* In₂Al₄P₃Sb₃ (P-4m2), at the lattice parameters of Ga₂Al₄P₃Sb₃: mTASK calculated smallest valence-to-conduction band gap at the same k-point 1.528 eV
* Ba₃Ti₂O₃S₄ (P6₃): HSE06 volume 23.0 A^3/atom